Computed values

- MnWV4 in I-4m2: PBEsol+SOC magnetization M 0.29 μB per atom
- tetragonal Al4PAs3 in P-4m2, No. 115: rSCAN calculated minimum direct energy gap 1.782 eV
- Mg4AuTl in I422: LDA (remark: doubtful: it includes the strain energy of another functional's geometry) formation energy from the elements -0.21 eV per atom
- Ga2Al3P2Sb3 in R3m, at 3 GPa: LDA volume per atom 23.6 A^3/atom
- orthorhombic Mg3Te2Se in Immm, No. 71: PBEsol+D3(BJ) hole conductivity effective mass (directional harmonic mean) 0.469 mₑ, isotropic shear modulus μ (Hill approximation) 40.21 GPa, E_Hill 98.33 GPa, Poisson's ratio from the Hill-averaged bulk and shear moduli 0.223, longitudinal acoustic velocity (polycrystalline average) 4.781 km/s
- Sc2ZrO in Cmmm: HSE06 electronic DOS in a window of about ±0.2 eV centered on the Fermi energy 0.641 states/eV per atom, mean Fermi velocity ⟨vF⟩ 3.870 10⁵ m/s
- rhombohedral Y2PtAl3 in R-3m, No. 166: r2SCAN room-temperature resistivity 23.5 μΩ-cm
- trigonal Mo3IrRhAl3 in P3m1, No. 156: PET-OMAD-S (machine-learned potential) formation energy from the elements -0.31 eV per atom
- L12 VPd3, +1.6% biaxial strain in the (111) plane: optB88-vdW (remark: not the ground state; doubtful) strain energy 7.715 meV per atom
- hexagonal FrMnCl3 in P63/mmc, No. 194: MGGAC (remark: not the ground state) calculated electronic band gap 3.15 eV
- YCoNi3Sn in P2/m: r2SCAN (remark: doubtful: a missing or small moment may come from starting with too little spin, or none) volume per atom 14.9 A^3/atom
- monoclinic Hf2ZrMoSe8 in C2/m, No. 12: rVV10 (remark: not the ground state) lowest optical-branch frequency at the BZ center (negative for an imaginary mode) 45.74 1/cm
- cubic Sr2RuAlO6 in Fm-3m, No. 225, +1.5% biaxial strain in the (001) plane, other dimensions held: r2SCAN (remark: not the ground state) magnetization M 0.30 μB per atom
- tetragonal AgHfPd2 in P4/mmm, No. 123: PBEsol volume per atom 16.5 A^3/atom
- LiYTe2 in P3m1: MS2 hole conductivity effective mass (directional harmonic mean) 0.385 mₑ
- monoclinic Au2HgSnS3Te in Cm, No. 8: PBEsol electronic DOS in a window of about ±0.2 eV centered on the Fermi energy 0.144 states/eV per atom
- tetragonal Mg4RhAg in P4/mmm, No. 123: PBEsol lowest optical-branch frequency at the BZ center (negative for an imaginary mode) 64.24 1/cm, 300 K lattice-scattering resistivity in the basal plane 6.114 μΩ-cm, phonon-limited electrical resistivity ρc at 300 K 7.523 μΩ-cm, electron-phonon coupling parameter 0.187, mean free path of electrons at 300 K 22.62 nm
- VAu in P4/nmm, on the lattice of TiAu: PBEsol (remark: without LO-TO splitting) highest Γ-point phonon frequency 202 1/cm
- trigonal SrBeSbH in P3m1, No. 156: HSE06 calculated electronic band gap 1.97 eV
- hexagonal Ca3InAsO3 in P63/mmc, No. 194: LDA formation energy from the elements -1.78 eV per atom
- D03 Cu3Al: AM05 lowest optical-branch frequency at the BZ center (negative for an imaginary mode) 164.5 1/cm
- orthorhombic Ga2AlSb2As in Imm2, No. 44: AM05 (remark: doubtful: it includes the strain energy of another functional's geometry) formation energy from the elements -0.18 eV per atom
- tetragonal Ba3Y in P4/mmm, No. 123: PBEsol (remark: doubtful) mean Fermi velocity ⟨vF⟩ 2.395 10⁵ m/s
- tetragonal ScNb2Al in P4/mmm, No. 123: BEEF-vdW formation energy from the elements -0.15 eV per atom
- tetragonal LaRuGeN in P4/nmm, No. 129: r2SCAN formation energy from the elements -0.91 eV per atom
- rhombohedral LaLiAuAg in R3m, No. 160, on the lattice of LaPdAuAg: PBEsol electronic DOS in a window of about ±0.2 eV centered on the Fermi energy 0.892 states/eV per atom, mean Fermi velocity ⟨vF⟩ 2.564 10⁵ m/s, polarization-averaged intraband plasma energy 2.920 eV, basal-plane Drude plasma energy ħω_p 3.155 eV, intraband plasma frequency ωp (E ∥ c) 2.382 eV, product of resistivity and electron mean free path, averaged over directions 18.82 10⁻¹⁶ Ω m²
- AlB2-type NbB2 in P6/mmm, No. 191, -1.6% biaxial strain in the (10-10) plane: rev-vdW-DF2 volume per atom 9.1 A^3/atom
- tetragonal LaLuCu2O2Se2 in P4mm, No. 99, +1% biaxial strain in the (100) plane: HSE06 calculated minimum direct energy gap 2.028 eV
- rhombohedral CsNbO3 in R3m, No. 160: PBEsol low-frequency dielectric constant 13.4
- tetragonal Tl2PBi in I-42d, No. 122: PET-OMAD-S (machine-learned potential) isotropic shear modulus μ (Hill approximation) 13.37 GPa, E_Hill 35.93 GPa, C11 49.53 GPa, C12 33.94 GPa, C13 32.50 GPa, C33 48.46 GPa
- L10 VRh: HISS+SOC lowest optical-branch frequency at the BZ center (negative for an imaginary mode) 190.9 1/cm
- Zr2W2C3 in Imm2: PET-OMat-S (machine-learned potential) (remark: without LO-TO splitting) highest Γ-point phonon frequency 725 1/cm